BaCa₂La₄O₁₀Sr in I422, tetragonal by PBEsol+U → computed smallest direct gap 2.988 eV
Ge₉Sn in I-4m2, tetragonal by PBEsol → bulk modulus 63 GPa
Bi₂Hf₃NbP₂ in P3m1, trigonal by PET-OMAD-S (machine-learned potential) → formation energy -0.78 eV per atom
AgRhCuSi in F-43m by r2SCAN → volume 13.5 Å³ per atom
Cu₄PdSn in F-43m, cubic by PET-OMAD-S (machine-learned potential) → bulk modulus 131 GPa
zinc-blende GeSi by rSCAN → computed smallest direct gap 2.065 eV
Co₄Ir₃Ni in C222, orthorhombic by PET-OMat-S (machine-learned potential) (remark: without LO-TO splitting) → highest zone-center phonon frequency 241 cm⁻¹
zinc-blende BeSe, -2.4% biaxial strain in the (111) plane by CAM-B3LYP → computed band gap 6.28 eV [measured: unstrained BeSe (adamantine, F-43m): band gap = 4.3 eV (300 K)]
rutile GeO2 in P42/mnm, +2% uniaxial strain along [001], other dimensions held by SG4 → energy relative to the unstrained cell 5.580 meV/atom, uniaxial stress, positive in tension 9.872 GPa
Cl₆CuNa₂Rh in R3, rhombohedral by mBEEF → computed band gap 1.58 eV
AlSnZr₆ in P-6m2, hexagonal, on the lattice of MgZr6Sn by PBEsol → resistivity from phonons at 300 K (in the basal plane) 132.3 μΩ cm, resistivity from phonons at 300 K (along c) 45.06 μΩ cm, electron-phonon coupling constant λ 0.466, electrons' mean free path at 300 K 3.367 nm
AlInSe₃ in C2/m, monoclinic, at 6 GPa by r2SCAN0 → computed smallest direct gap 2.250 eV
BeSeTe₃Zn₃ in Pmm2, orthorhombic by B1WC → computed band gap 2.22 eV
MgCd2SeTe2 in C2 by PET-OMAD-S (machine-learned potential) → volume 28.2 Å³ per atom
CSi₇ in P-4m2, tetragonal by LDA → density of states within about 0.2 eV of the Fermi level 0.046 states/eV per atom
LaH2I in P-3m1 by vdW-DF3-opt2 → volume 20.4 Å³ per atom